BaPdS2 (Cmcm), (110) surface, 17.0 Å film / r2SCAN+rVV10 / ionization energy: 3.55 eV
tetragonal ZnNiHf2N (P4/nmm), (100) surface plane, 8.5-Å-thick slab / r2SCAN / electron work function: 3.83 eV
Y4Mn3Re3Ni2Si8 (I-42m) / HSE06 / average volume per atom: 16.5 Å³ per atom
orthorhombic CuYO3 (Pnma), Ba atom occupying an Y lattice site (Ba_Y), substituted fraction x = 1/8 / DD-RSH-CAM (remark: doubtful) / calculated largest eigenvalue gap in the neighborhood of the Fermi level: 0.484 eV
tetragonal Pd2NpGe2 (I4/mmm), (100) surface plane, 8.2-Å-thick slab / PBEsol / magnetic moment: 0.87 μ_B/atom
G-phase Al12Mn, Ta atom occupying a Mn lattice site (Ta_Mn), substituted fraction x = 1/4 / SevenNet-l3i5 (machine-learned potential) / substitution energy E_sub: -0.02 eV
HfPd2Si2 (I4/mmm), neutral Pd-on-Hf antisite, 25-atom cell / r2SCAN / density of electronic states g(E) within roughly 0.4 eV on either side of the Fermi level: 0.453 states/eV per atom
rhombohedral PtLa8As3Te4 (R-3m), Br atom occupying a Te lattice site (Br_Te) (site 1 of 2), substituted fraction x = 1/8 / PBEsol / density of electronic states g(E) within roughly 0.4 eV on either side of the Fermi level: 0.620 states/eV per atom
lithium azide (LiN3), (010) surface plane, 6.6-Å-thick slab / PBEsol / calculated energy gap: 3.98 eV
tetragonal ZnBaGe3 (I4mm), (100) surface plane, 7.1-Å-thick slab / r2SCAN / electron work function: 3.48 eV
hexagonal Os2U (P6_3/mmc), (10-10) surface plane, 4.7-Å-thick slab / r2SCAN / surface energy σ: 2.56 J/m2
tetragonal ZnPd2LaMg (I-4m2), (100) surface plane, 4.0-Å-thick slab / r2SCAN / electron work function: 3.55 eV
rhombohedral W4Nb3 (R-3m) / WC / calculated energy gap: 0.00 eV
Ir3Ni (Fmmm) / r2SCAN / average volume per atom: 13.4 Å³ per atom
Ti2NbAl5 (I4/mmm), (100) surface, 3.9 Å film / HISS / calculated energy gap: 0.00 eV
YGaI4 (C2/m), sheet, 3 layers / HSE06 / ionization energy: 5.60 eV